Computed values

## monoclinic ZrO2 (P21/c), interstitial N, net spin 0 μB at charge -1 and 1 μB at charge -2
r2SCAN meta-GGA results
remark: a lower electronic state was found; one charge is never the lowest (negative U); such values missed their lab check
relaxation energy (charge -1, from the geometry of charge -2): 2.95 eV

## beta-trisilicon tetranitride, V_Si-H_i complex, net spin 1 μB at charge -2 and 0 μB at charge -3
r2SCAN meta-GGA results
remark: one charge is never the lowest (negative U); such values missed their lab check
relaxation energy (charge -2, from the geometry of charge -3): 0.48 eV
Huang Rhys factor (charge -2, from the geometry of charge -3): 7.3
effective phonon energy (charge -2, along the -2/-3 configuration coordinate): 48 meV
relaxation energy (charge -3, from the geometry of charge -2): 0.65 eV
Huang Rhys factor (charge -3, from the geometry of charge -2): 9.2
effective phonon energy (charge -3, along the -2/-3 configuration coordinate): 58 meV

## diamond cubic elemental silicon (Fd-3m, No. 227), As_Si-N_i complex, net spin 0 μB at charge +2 and 1 μB at charge +1
r2SCAN meta-GGA results
remark: one charge is never the lowest (negative U); the pair isn't bound at some charges; one charge would lose its carrier to a band; such values missed their lab check
relaxation energy (charge +2, from the geometry of charge +1): 0.12 eV
Huang Rhys factor (charge +2, from the geometry of charge +1): 5.3
effective phonon energy (charge +2, along the +2/+1 configuration coordinate): 23 meV
relaxation energy (charge +1, from the geometry of charge +2): 0.09 eV
Huang Rhys factor (charge +1, from the geometry of charge +2): 3.8
effective phonon energy (charge +1, along the +2/+1 configuration coordinate): 25 meV

## C-type yttrium sesquioxide, Sb_Y center, on the Y site with 6 O neighbours at a mean 2.28 Å, net spin 1 μB at charge -1 and 0 μB at charge -2
HSE06 hybrid DFT results
remark: one charge is never the lowest (negative U); such values missed their lab check
relaxation energy (charge -1, from the geometry of charge -2): 1.06 eV
Huang Rhys factor (charge -1, from the geometry of charge -2): 36
effective phonon energy (charge -1, along the -1/-2 configuration coordinate): 24 meV
relaxation energy (charge -2, from the geometry of charge -1): 1.19 eV
Huang Rhys factor (charge -2, from the geometry of charge -1): 37
effective phonon energy (charge -2, along the -1/-2 configuration coordinate): 27 meV

## monoclinic gallium sesquioxide, Pb_Ga center, on the Ga site with 6 O neighbours at a mean 2.00 Å, net spin 0 μB at charge +1 and 1 μB at charge 0
r2SCAN meta-GGA results
remark: one charge is never the lowest (negative U); from an extrapolated curve; such values missed their lab check
relaxation energy (charge 0, from the geometry of charge +1): 0.99 eV
Huang Rhys factor (charge 0, from the geometry of charge +1): 25

## 4H-carborundum, As_Si-H_i complex, on the quasi-cubic site of Si, net spin 0 μB at charge +2 and 1 μB at charge +1, in a metastable form at charge +2
HISS results
remark: one charge is never the lowest (negative U); the pair isn't bound at some charges; from an extrapolated curve; such values missed their lab check
relaxation energy (charge +1, from the geometry of charge +2): 3.08 eV

## α-quartz silicon(IV) oxide, F_O-H_i complex, net spin 1 μB at charge +1 and 0 μB at charge 0
HSE06 hybrid DFT results
remark: one charge is never the lowest (negative U); such values missed their lab check
relaxation energy (charge 0, from the geometry of charge +1): 4.00 eV

## HfZrO4 (Pc), Sr on Hf's site, net spin 1 μB at charge -1 and 0 μB at charge -2
DD-r²SCAN results
remark: one charge is never the lowest (negative U); from an extrapolated curve; such values missed their lab check
relaxation energy (charge -1, from the geometry of charge -2): 1.34 eV
Huang Rhys factor (charge -1, from the geometry of charge -2): 37